First-principles data

At the GGA-PBE level, rock-salt ScN in Fm-3m shows a Poisson's ratio (Hill average) of 0.189, a longitudinal speed of sound in a polycrystal of 9.844 km/s, a transverse speed of sound in a polycrystal of 6.098 km/s and an elastic Debye temperature of 888.5 K. Experiment gives it a Debye temperature of 721 K.
At the WC level, W3Cu in No. 221 shows a density of states within about 0.2 eV of the Fermi level of 0.534 states/eV per atom and a mean Fermi velocity of 6.325 10⁵ m/s.